{"compound": "zinc-blende SiGe", "space_group": "F-43m", "system": "Sn on Ge's site next to interstitial F, an ordered alloy, charge +1", "method": "r²SCAN", "remark": "such values missed their lab check; one k-point can split like atoms by about 0.3 eV", "initial-state Ge 2p core-level binding-energy shift relative to the perfect crystal, averaged over 2 atoms 4.3 Å from the defect center [eV]": 0.27}
{"compound": "diamond-cubic Ge", "system": "substitutional N (N_Ge), at the measured lattice, charge +1", "method": "r²SCAN", "remark": "such values missed their lab check; one k-point can split like atoms by about 0.3 eV", "initial-state Ge 2p core-level binding-energy shift relative to the perfect crystal, averaged over 4 atoms 2.1 Å from the defect center [eV]": 1.04, "initial-state Ge 2p core-level binding-energy shift relative to the perfect crystal, averaged over 11 atoms 3.9 Å from the defect center [eV]": 0.26}